Within r2SCAN with HSE06 band edges, amorphous Al₂O₃ covered by crystalline Tc₃Ir, interfacial oxygen 2 nm⁻² (remark: a learned potential made the glass; doubtful) is found to have a hole barrier of 3.62 eV.